Compound  Symmetry  Functional  Remark  Phonon-limited resistivity at 300 K [μΩ cm]
yttrium platinum silicide Y2PtSi  Amm2, orthorhombic  GGA-PBEsol  -  55.0
CaZnAl  Imma  r²SCAN  -  15.5
Ti-Rh-Al compound Ti2RhAl3  P3m1, trigonal  r²SCAN  -  38.9
niobium titanium indium boride NbTi2InB  P4/mmm, tetragonal  r²SCAN  -  83.3
Y-Ni-In compound Y2NiIn  P4/mmm, tetragonal  r²SCAN  doubtful  28.7
ordered SrMg0.5Zn0.5  P4mm, tetragonal  GGA-PBEsol  -  38.5
RuRh3  Pmmm  GGA-PBEsol  -  7.3
Ta-Ti-Mo compound TaTiMo2  C2/m, monoclinic  GGA-PBEsol  -  14.4